First-principles data

When Ni6SiS2 [I4mm] is calculated with DFT-PBEsol, the bulk modulus K is 172 GPa.

We ran vdW-DF3-opt2 on Sb-site Nb (6-fold site) in YSb4Te7 [No. 164] (1 in 12) (remark: doubtful) and found that its substitution energy E_sub is 0.52 eV.

We ran DFT-r2SCAN on SrS2(010) [No. 15] (11.2 Å film) and found that its ionisation energy is 4.38 eV.

When PdAgSn4(101) [No. 123] (7.6 Å film) is calculated with HISS, the vacuum work function is 4.36 eV.

We ran DFT-r2SCAN on TiAl(001) [No. 141] (13.1 Å film) and found that its DOS near EF (about ±0.2 eV) is 0.692 states/eV per atom.

We ran DFT-PBEsol on NiAuSn3 [P21/c] (remark: without LO-TO splitting) and found that its highest-frequency Γ mode without LO–TO splitting is 236 1/cm.

We ran vdW-DF-cx on Ga5AlN3As3(10-10) [No. 157] (10.7 Å film) and found that its theoretical VBM–CBM gap is 0.22 eV.

We ran r²SCAN+SOC on Ta-site W in La2TaIr3Si4 [No. 115] (1 in 4) and found that its DOS near EF (about ±0.4 eV) is 0.561 states/eV per atom.

As measured, Al2S3 (P61) has a formation enthalpy of -724 kJ/mol (single crystal, 298 K). When Al2S3 [R-3c] is calculated with PET-MAD-S 1.6 (machine-learned potential), the formation energy from the elements is -1.23 eV per atom.

We ran DFT-r2SCAN on B-site Si in AlBN2 [No. 156] (1 in 9) and found that its total spin magnetic moment of the cell is 0.999 μ_B and its maximum atom-resolved spin moment is 0.095 μ_B.

When HgZn2S2Se(11-20) [No. 160] (9.8 Å film) is calculated with DFT-HSE06, the surface formation energy is 0.18 J/m2.

We ran OFR2 on TiNb4 [No. 12] and found that its DOS near EF (about ±0.2 eV) is 1.461 states/eV per atom.